antiperovskite Mn4N in Pm-3m (+0.5% uniaxial strain along [001]) was studied in PET-OMat-S (machine-learned potential), where its elastic strain energy equals 0.229 meV atom⁻¹ and its uniaxial normal stress (compression negative) equals 1.563 GPa.
ordered Sc0.5In0.25Ga0.25N in #10 (+1.6% biaxial strain in the (001) plane) was studied in r2SCAN, where its elastic strain energy equals 8.038 meV atom⁻¹ and its average in-plane stress (tensile positive) equals 7.209 GPa.
ordered Cd0.8Mg0.2S0.8Se0.2 in #160 (+0.8% biaxial strain in the (11-20) plane) was studied in PBEsol, where its elastic strain energy equals 0.865 meV atom⁻¹ and its average in-plane stress (tensile positive) equals 0.698 GPa.
enargite-type Cu3PS4 (-1.5% biaxial strain in the (010) plane, other dimensions held) was studied in LDA, where its elastic strain energy equals 5.790 meV atom⁻¹ and its average in-plane stress (tensile positive) equals -3.898 GPa.
MgCN2 in #166 (-0.5% biaxial strain in the (11-20) plane) was studied in r2SCAN, where its elastic strain energy equals 0.645 meV atom⁻¹ and its average in-plane stress (tensile positive) equals -1.578 GPa.
Within EAM (force field), AgCu8 in I4/mmm (+0.8% biaxial strain in the (001) plane) is found to have an elastic strain energy of 0.535 meV atom⁻¹ and an average in-plane stress (tensile positive) of 0.844 GPa.
Within SG4, FeSi-type CoSi (+2.4% uniaxial strain along [110]) is found to have an elastic strain energy of 5.869 meV atom⁻¹ and a uniaxial normal stress (compression negative) of 7.398 GPa.
YGaCO in #166 (-3% uniaxial strain along [1-100]) was studied in PBEsol, where its elastic strain energy equals 10.56 meV atom⁻¹ and its uniaxial normal stress (compression negative) equals -8.425 GPa.
Within r2SCAN, ZnSnSb2 in #122 (+1.5% biaxial strain in the (110) plane) is found to have an elastic strain energy of 4.240 meV atom⁻¹ and an average in-plane stress (tensile positive) of 1.376 GPa.
LaAgOSe in P4/nmm (-2% uniaxial strain along [001]) was studied in r2SCAN, where its elastic strain energy equals 1.550 meV atom⁻¹ and its uniaxial normal stress (compression negative) equals -1.226 GPa.
Within r2SCAN, Ba2NF in #166 (+1.6% biaxial strain in the (0001) plane) is found to have an elastic strain energy of 3.412 meV atom⁻¹ and an average in-plane stress (tensile positive) of 1.475 GPa.
PtSe in #160 (+3% biaxial strain in the (0001) plane, other dimensions held) was studied in PET-OMAD-S (machine-learned potential), where its elastic strain energy equals 27.22 meV atom⁻¹ and its average in-plane stress (tensile positive) equals 7.072 GPa.
CaAuSb in #186 (+2.4% uniaxial strain along [1-100], other dimensions held) was studied in PET-OMat-S (machine-learned potential), where its elastic strain energy equals 4.905 meV atom⁻¹ and its uniaxial normal stress (compression negative) equals 2.509 GPa.
C49 TiSi2 (+4.5% uniaxial strain along [001]) was studied in PET-OMat-S (machine-learned potential), where its elastic strain energy equals 18.84 meV atom⁻¹ and its uniaxial normal stress (compression negative) equals 9.384 GPa.
Sb2Se2Te in #160 (-3% uniaxial strain along [0001]) was studied in r2SCAN+D3(BJ), where its elastic strain energy equals 2.743 meV atom⁻¹ and its uniaxial normal stress (compression negative) equals -1.043 GPa.
ordered Ge0.5Si0.5O2 in #109 (+1% uniaxial strain along [110]) was studied in PBEsol, where its elastic strain energy equals 0.598 meV atom⁻¹ and its uniaxial normal stress (compression negative) equals 2.237 GPa.